- Ga2AsSb (P4/nmm): SCAN calculated band gap 0.00 eV [experimental value: GaAs0.5Sb0.5 (alloy, F-43m): band gap = 0.81 eV]
- ReRh$_{2}$ (#63), -2% biaxial strain in the (010) plane: WC D(E) averaged from about 0.2 eV below to about 0.2 eV above E$_{F}$ 0.613 states/eV per atom
- CaMo$_{2}$O$_{5}$ (#11), +3% biaxial strain in the (100) plane: PET-MAD-S 1.6 (machine-learned potential) elastic strain energy 15.09 meV per atom, mean in-plane stress σ$_{∥}$ (positive = tensile) 5.903 GPa
- Al$_{3}$AuSi$_{2}$Zr$_{3}$ (#189): HSE06 (remark: without LO-TO splitting) highest-frequency Γ mode without LO–TO splitting 352 cm⁻¹
- Al$_{2}$P$_{2}$Sr (#194), on the lattice of SrAl2As2: PBEsol (remark: doubtful: the gap is so narrow that the bands may be crossed or inverted) calculated lowest direct bandgap 0.877 eV
- SrLaPt2P2 (P-3m1): HSE06 formation enthalpy -1.42 eV/atom
- Ca$_{6}$SSe$_{3}$Te$_{2}$ (#12): HSE06 calculated band gap 2.49 eV
- C$_{5}$Si$_{2}$Ta$_{2}$Ti (#156): HSE06 formation enthalpy -0.10 eV/atom
- Zn2SnSe4 (P-42m): OFR2 effective mass of electrons 0.13 m0
- CIN (#160), at 1 GPa: HSE06+D3 lowest zone-centre optic mode frequency (negative when imaginary) 154.4 cm⁻¹
- Cu$_{2}$HgSSe$_{3}$Ti (#8), +1.5% shear strain between [001] and [010]: LDA (remark: doubtful: the gap is so narrow that the bands may be crossed or inverted) calculated band gap 0.12 eV
- AgF$_{6}$GaSn (#143), -3% biaxial strain in the (0001) plane: HSE06 calculated lowest direct bandgap 5.260 eV